DFT results

Q: What does r2SCAN+U give for Ni(VO)2(PO4)2·4H2O [I4/m]?
A: The electrons per atom (filled shells, P 3p) is 1.0, the band centre from the valence band top (filled shells, P 3p) is -6.48 eV, the electrons per atom (filled shells, O 2p) is 5.0 and the band centre from the valence band top (filled shells, O 2p) is -4.42 eV.

Q: What does r2SCAN shifted to the HSE06 gap give for LiMgInMo3O12 [P-1]?
A: The onset of direct absorption at 1 per μm is 4.99 eV, the theoretical onset above band gap is 0.21 eV, the onset of direct absorption at 10 per μm is 5.49 eV, the direct absorption at 589 nm is 0.00 per μm and the efficiency of an ideal solar cell 0.5 μm thick by direct absorption is 0.0 %.